With r2SCAN, we obtain for CrB-type VB in Cmcm a resistivity at 300 K of 10.0 μΩ cm. When VB (Cmcm) is measured, the resistivity is 35 μΩ cm (approximate).

Calculations on GeSe2 in Fdd2 with r2SCAN and r2SCAN+rVV10 yield a highest polar longitudinal frequency of 328 cm-1.

Calculations on Zn4Te3Se in P-43m with r2SCAN and r2SCAN+rVV10 yield a largest Pockels coefficient of 3.69 pm/V, a largest n3r of 76.1 pm/V, a largest n3r over the permittivity along the field of 7.46 pm/V and a refractive index of 2.744.

Calculations on InMoO4 in P21/c (at 600 K) with r2SCAN+U yield a lattice thermal conductivity of 3.0 W/(m K), an isotopically pure lattice thermal conductivity of 3.0 W/(m K), a lattice thermal conductivity in 100 nm grains of 2.5 W/(m K), a lattice thermal diffusivity of 0.95 mm²/s, an isochoric heat capacity of 3.19 MJ/(m³ K) and a heat capacity weighted anharmonic linewidth percent of frequency of 3.9.

With r2SCAN, we obtain for Pb3Zr2TiO9 in Cm (remark: signs depend on the cell's orientation) an ions' part of the Pockels coefficient (r53) of 9.75 pm/V, an ions' part of the Pockels coefficient (r11) of 9.04 pm/V, an ions' part of the Pockels coefficient (r33) of -7.83 pm/V, an ions' part of the Pockels coefficient (r23) of -5.27 pm/V, an ions' part of the Pockels coefficient (r42) of -4.70 pm/V and an ions' part of the Pockels coefficient (r31) of 3.19 pm/V.

Calculations on holes in Ca4SbAsO in I4mm with HSE06+SOC yield a highest power factor over relaxation time (300 K) of 5.1 ×10¹⁰ W/(m K² s), a highest power factor over relaxation time (600 K) of 16 ×10¹⁰ W/(m K² s) and a highest power factor over relaxation time (900 K) of 29 ×10¹⁰ W/(m K² s).

With r2SCAN+SOC, we obtain for n-type carriers in KBa4Sb3O in I4/mcm (remark: The undoped crystal's own electrons and holes change the coefficient by 10 μV/K or more up to 10¹⁸ per cm³ at 900 K, and the second set's often at heavier doping and lower temperature too. Those values hang on the gap, and on giving electrons and holes the same relaxation time. r2SCAN usually makes a gap too narrow. HSE06 gives these bands a gap of 1.59 eV) a Seebeck coefficient at 600 K (doping 1e+18 per cm³) of -740 μV/K, a Seebeck coefficient at 600 K (doping 1e+19 per cm³) of -541 μV/K, a Seebeck coefficient at 600 K (doping 1e+20 per cm³) of -342 μV/K and a Seebeck coefficient at 600 K (doping 1e+21 per cm³) of -134 μV/K.

Calculations on Ba3Er4O9 in R32 with r2SCAN yield a mean on site force constant (Ba) of 91 N/m, a mean on site force constant (Er) of 278 N/m and a mean on site force constant (O) of 141 N/m.

Calculations on hole transport in AgAsSeO6 in P312 with HSE06+SOC yield a highest power factor over relaxation time (300 K) of 46 ×10¹⁰ W/(m K² s), a highest power factor over relaxation time (600 K) of 77 ×10¹⁰ W/(m K² s) and a highest power factor over relaxation time (900 K) of 88 ×10¹⁰ W/(m K² s).

Calculations on Ag2ZnIn2S5 in Cm (at 300 K) with r2SCAN yield a lattice thermal conductivity of 1.3 W/(m K), an isotopically pure lattice thermal conductivity of 1.3 W/(m K), a lattice thermal conductivity in 100 nm grains of 0.97 W/(m K), a lattice thermal diffusivity of 0.79 mm²/s, an isochoric heat capacity of 1.63 MJ/(m³ K) and a heat capacity weighted anharmonic linewidth percent of frequency of 2.8.

With r2SCAN, we obtain for La(CN2)Cl in P21/m (at 600 K) a frequency below which heat is carried (50%) of 62 cm-1 and a frequency below which heat is carried (90%) of 167 cm-1.

Calculations on WRu3 in P63/mmc with r2SCAN yield a highest phonon frequency of 267 cm-1, a mean phonon frequency of 170 cm-1, a Debye temperature of the mean phonon frequency of 327 K, a widest phonon gap of 0 cm-1, a zero point energy of 31.7 meV/atom and an isochoric specific heat at 298 K of 0.193 J/(g K).

Calculations on Zn2SeS in P-4m2 with r2SCAN (remark: signs depend on the cell's orientation) yield a Pockels coefficient (r51) of -2.09 pm/V and a Pockels coefficient (r13) of -2.08 pm/V.

With r2SCAN+U, we obtain for NiSn(PO4)2 in P21/m (at 600 K) a lattice thermal conductivity within one 100 nm grain (a) of 2.7 W/(m K), a lattice thermal conductivity within one 100 nm grain (b) of 3.1 W/(m K) and a lattice thermal conductivity within one 100 nm grain (c) of 2.3 W/(m K).

Calculations on Zr6FeGa2 in P-62m with r2SCAN yield a percent change of axes for 1 percent of volume (a) of 0.30 and a percent change of axes for 1 percent of volume (c) of 0.40.

Calculations on HgZnTe2 in P-4m2 with r2SCAN+rVV10 yield a formation energy of -0.34 eV/atom.